Calculated properties

crystal	symmetry	case	theory	formation energy per atom [eV/atom]	experiment
orthorhombic NiScSe	Pnma, No. 62	spin-restricted	r2SCAN	-0.88	-
Sc2VMoC4	P-6m2	-	r2SCAN	-0.59	-
tetragonal FeTaCl7	P42/mmc, No. 131	-	r2SCAN+rVV10	-1.43	-
orthorhombic SrMn2H6	Imma, No. 74	-	r2SCAN	-0.30	-
hexagonal CaMg2AlN3	P63/mmc, No. 194	-	r2SCAN	-1.03	-
VF2	Pbcn	-	r2SCAN+U	-2.99	-
orthorhombic Mn3CN	Cmcm, No. 63	-	r2SCAN	-0.26	-
rhombohedral ordered MnCo2Sn0.5Ge0.5	R-3m, No. 166	-	r2SCAN	-0.19	-
monoclinic KFeCl4 (potassium tetrachloroferrate(III))	P21/c, No. 14	-	r2SCAN+U+rVV10	-1.42	-
monoclinic TlBiP2S6	P21, No. 4	-	r2SCAN	-0.43	-
Li2BeF4	Fd-3m	-	HSE06	-3.21	Li2BeF4 (R-3): formation enthalpy -544.18 kcal/mol, or -3.3711 eV/atom (298 K)
cubic TiTcAl2	Fm-3m, No. 225	-	r2SCAN	-0.37	-